First-principles data

Ti3AlC [No. 63], Si at the C position (Si_C), 1 of 6 replaced
functional: hybrid DFT (HSE06)
electronic DOS in a window of about ±0.4 eV centered on the Fermi energy: 0.458 states/eV per atom

AgCuGa [P-6m2], neutral Ag-on-Cu antisite, 36-atom cell
functional: DFT-PBEsol
remark: doubtful
electronic DOS in a window of about ±0.4 eV centered on the Fermi energy: 0.282 states/eV per atom

PbGe5Se6 [P-62m]
functional: HSE12s
calculated VBM–CBM gap: 0.00 eV

LiBaP (11-20) [No. 187], 17.5 Å thin film
functional: DFT (LDA)
remark: doubtful: it includes the strain energy of another functional's geometry
surface formation energy: 0.78 J/m^2

GeSb2Te4 [No. 160]
functional: sX-LDA
calculated max. energy gap near EF: 0.312 eV
calculated energy separation between the highest filled and lowest empty states: 0.312 eV

CaZn4Al2 [I4/mmm], (101) surface, 8.2 Å film
functional: DFT (r2SCAN)
remark: doubtful
electronic DOS in a window of about ±0.2 eV centered on the Fermi energy: 0.415 states/eV per atom

FeRu4CoAl6 [No. 38]
functional: DFT (r2SCAN)
remark: not the ground state
D_calc: 7.307 g/cm³
average nearest-neighbor distance ⟨dNN⟩: 2.514 Å
a: 5.958 Å
lattice parameter b: 4.140 Å
cell length c: 12.55 Å
mean nearest-neighbour (NN) distance of iron for a coordination number of 8: 2.618 Å

CaAuBiSe3 [No. 11]
functional: DFT-PBEsol
V/N: 24.6 Å³/atom

WMo2Ge6 (010) [No. 71], 4.1 Å thin film
functional: r2SCAN+SOC
remark: doubtful: it includes the strain energy of another functional's geometry
surface formation energy: 1.52 J/m^2

Ba2AuP (11-20) [No. 160], 6.8 Å thin film
functional: SevenNet-0 (machine-learned potential)
surface formation energy: 0.53 J/m^2

Ti3Pt2NiGe3 (11-20) [No. 156], 8.2 Å thin film
functional: SOGGA
IP: 4.20 eV

ordered Mg0.5Hg0.5SiP2 [No. 82], Cd at the Hg position (Cd_Hg), 1 of 5 replaced
functional: hybrid DFT (HSE06)
calculated max. energy gap near EF: 2.198 eV
calculated energy separation between the highest filled and lowest empty states: 2.198 eV

Sc4CoSb (001) [No. 15], 12.6 Å thin film
functional: SCAN+rVV10
remark: doubtful: it includes the strain energy of another functional's geometry
surface formation energy: 1.52 J/m^2

ordered CdS0.2Te0.8 (010) [No. 8], 9.0 Å thin film
functional: DFT-PBEsol
surface formation energy: 0.27 J/m^2

cubic La2O3, Eu at the La position (Eu_La) (site 1 of 2), 1 of 16 replaced
functional: hybrid DFT (HSE06)
calculated energy separation between the highest filled and lowest empty states: 3.602 eV
total magnetization of the cell: 6 μB
maximum atom-resolved spin moment: 5.919 μB

Cs2BaCd2Se4 (010) [No. 12], 6.7 Å thin film
functional: DFT-PBEsol
IP: 3.33 eV

ordered Ba0.25Sr0.25Ca0.5Zr0.5Ti0.5O3 [No. 160]
functional: rigid-ion Morse (force field)
remark: doubtful: the cell and its end members may not have kept one structure
ΔE_mix vs. R3m BaSr3Zr2Ti2O12 and R3m BaCa3Zr2Ti2O12: 3.440 meV per atom

Ti2Pt2S3Se5 [Pm], neutral S vacancy (site 1 of 3), 24-atom cell
functional: r2SCAN+D3(BJ)
remark: doubtful: the cell, or its vacuum, may be too small for this result
mean radial shift ⟨Δr⟩ of the defect's first neighbours (negative if inward): 0.335 Å
largest atomic shift in the host crystal: 0.354 Å

RbCl2 [No. 139]
functional: DFT (LDA)
V/N: 30.5 Å³/atom

W3Si4 (100) [No. 139], 7.9 Å thin film
functional: BLYP
electronic DOS in a window of about ±0.2 eV centered on the Fermi energy: 0.559 states/eV per atom

Au5Cu3 [Cmmm], Ni substituting for Au (site 1 of 3), 1 in 20
functional: r2SCAN+rVV10
electronic DOS in a window of about ±0.4 eV centered on the Fermi energy: 0.310 states/eV per atom

CuAuAl2Se4 [I-4]
functional: DFT (r2SCAN)
hole eff. mass (directional harmonic avg.): 0.474 m_e
modulus of rigidity (Hill average): 17.22 GPa
Young's modulus (Voigt–Reuss–Hill average): 47.76 GPa
polycrystalline Poisson's ratio ν (Hill average): 0.387
longitudinal wave velocity of the polycrystalline aggregate: 4.034 km/s
transverse elastic wave velocity in the polycrystal: 1.734 km/s

Mg2Pd (101) [No. 140], 10.5 Å thin film
functional: PET-OMAD-S (machine-learned potential)
surface formation energy: 1.04 J/m^2

Sr5Ge2Sb [No. 69], neutral Ge on the Sb site (Ge_Sb), pure-element reservoirs, 32-atom supercell
functional: vdW-DF2
remark: doubtful: it includes the strain energy of another functional's geometry
E_f: 1.09 eV

Hf3AlP [No. 63]
functional: HSEsol
electronic DOS in a window of about ±0.4 eV centered on the Fermi energy: 0.481 states/eV per atom

ThSi2 [No. 191], neutral Si vacancy (V_Si), Si-rich case, periodic cell with 24 atoms
functional: DFT-PBEsol
E_f: 0.61 eV

SrCd6Zn2Ag2 [No. 38]
functional: DFT-PBEsol
remark: doubtful
ΔE_mix vs. P-6m2 SrCd6Zn4 and P-6m2 SrCd6Ag4: 2.077 meV per atom

MgAu5As [P4/mmm], neutral Au vacancy (10-fold site), 28-atom cell
functional: DFT (r2SCAN)
mean radial shift ⟨Δr⟩ of the defect's first neighbours (negative if inward): -0.051 Å
largest atomic shift in the host crystal: 0.151 Å

RuCo2CuAl4 [No. 166]
functional: DFT-PBEsol
electronic DOS in a window of about ±0.4 eV centered on the Fermi energy: 0.556 states/eV per atom

NbVC [No. 12], neutral C vacancy (Vac_C) (next to 4 Nb and 2 V), pure-element reservoirs, 36-atom supercell
functional: DFT (r2SCAN)
E_f: 2.77 eV

PbGeSi16C2 [No. 8]
functional: DFT (LDA)
remark: doubtful: it includes the strain energy of another functional's geometry
heat of formation: 0.29 eV atom⁻¹

Fe2NiAs (100) [No. 139], 3.5 Å thin film
functional: r2SCAN+SOC
calculated VBM–CBM gap: 0.00 eV